Within r2SCAN, the Y-Pd compound YPd [Pnma, orthorhombic] is found to have a magnetic moment of 0.00 μB per atom.

Within r2SCAN, the Cr-Mn compound Cr8Mn [I4/mmm, tetragonal] is found to have a calculated band gap of 0.00 eV.

A neutral Zn-site vacancy in lanthanum europium zinc oxide La2EuZnO5 [I4/mcm, tetragonal] was studied in r2SCAN, where its change of the net moment by a vacancy equals -2 μB.

the gallium titanium oxide GaTi36O18 [P3m1, trigonal] was studied in r2SCAN, where its shear modulus equals 118 GPa and its Young's modulus equals 294 GPa.

Within r2SCAN, with faces that a learned potential relaxed and DFT didn't, the titanium iridium silicide Ti6IrSi [Pm-3, cubic] is found to have a formation energy of a 5 nm particle, from slabs that a learned potential relaxed and DFT didn't of -0.254 eV per atom.

Within r2SCAN, the Sc-Ag-Hg compound ScAg3Hg4 [Im-3m, cubic] is found to have a magnetic moment of 0.00 μB per atom.

BaLa4Si3 [I4/mcm] was studied in r2SCAN, where its magnetic moment equals 0.00 μB per atom.

Within r2SCAN+U+rVV10, La10Cu7O22 [Cmmm] is found to have a largest atomic moment of 0.61 μB, a magnetisation of 0.00 T and a lead of parallel spins over the best other order of -127 meV per magnetic atom.